First-principles data

compound & symmetry & system & method & remark & relative energy vs. R-3m ordering [meV per atom] \\
\hline
PbSnS2 (lead tin sulfide) & P4/mmm & - & r2SCAN+SOC & doubtful: it includes the strain energy of another functional's geometry & 5.170 \\
PtPd intermetallic & Imma & - & EAM (force field) & - & 7.480 \\
WRu intermetallic & Imma & - & MACE-MPA-0 (machine-learned potential) & - & -47.66 \\
ordered Sn0.5Ge0.5Te & P4/mmm & - & GGA-PBE & doubtful: it includes the strain energy of another functional's geometry & 25.52 \\
ordered PbSe0.5Te0.5 & C2/m & P2/m configuration, 50% heteroatomic pairs & LDA & doubtful: it includes the strain energy of another functional's geometry & 0.015 \\
ZrTaC2 & P4/mmm & - & GGA-PBE & doubtful: it includes the strain energy of another functional's geometry & 41.03 \\
CoNi intermetallic & Imma & - & LDA & doubtful: it includes the strain energy of another functional's geometry & 0.180 \\
TiVC2 (titanium vanadium carbide) & P4/mmm & - & LDA (VWN) & doubtful: it includes the strain energy of another functional's geometry & 25.61 \\
PtAu & Imma & - & RPBE & doubtful & 31.05 \\
AuAg intermetallic & Fd-3m & - & PBE+D3 & doubtful: it includes the strain energy of another functional's geometry & -0.017 \\
AlCu intermetallic & Fd-3m & - & GGA-PBEsol & doubtful: it includes the strain energy of another functional's geometry & 48.23 \\
GeBiTe2 & R-3m & P2/m order with 50% unlike pairs & PET-OMAD-S (machine-learned potential) & - & 0.062 \\
ordered PbS0.5Se0.5 & P4/mmm & - & LDA & doubtful: it includes the strain energy of another functional's geometry & 9.425 \\
CsCl-type AlCo & - & - & optB88-vdW & doubtful: it includes the strain energy of another functional's geometry & -362.0 \\
Nb2CN & Imma & - & PET-OMat-S (machine-learned potential) & - & 16.57 \\
ordered Sc0.5Ga0.5N & P4/mmm & - & GGA-PBE & doubtful: it includes the strain energy of another functional's geometry & 48.44 \\